Calculated properties

| crystal | symmetry | case | functional | remark | result |
|---|---|---|---|---|---|
| α-alumina | R3̄c | substitutional C impurity at the Al site next to a substitutional C impurity at the Al site, charge-state-specific ground-state geometry | r2SCAN meta-GGA | not checked against measurements | lowest principal value of the elastic dipole (positive if it expands the crystal) (charge +2, Fermi level at the valence band top) -12.6 eV; middle principal value of the elastic dipole (positive if it expands the crystal) (charge +2, Fermi level at the valence band top) -5.6 eV; highest principal value of the elastic dipole (positive if it expands the crystal) (charge +2, Fermi level at the valence band top) 28.7 eV |
| the aqueous cleavage of the Si-O bond of Si(OH)3-OHf(OH)3 (a cluster model of a silicate of Hf) by water (helped by H3PO4) | - | 3 further explicit waters, etchant at 1 mol/L, associative path | LC-ωPBE-D3(BJ)/SMD//B3LYP-D4 | this method missed its lab check; the metal has fewer neighbors than in many solids, so may react far more easily than its film; the metal may hold too few waters; forms with a further bridge, which can be much lower, were left out | Gibbs energy barrier at 25 °C (largest rise from the reactants or any minimum reached first) 81.7 kJ/mol; log10 of the Eyring rate per bond in s⁻¹ (25 °C, 1 mol/L of etchant) -1.5 |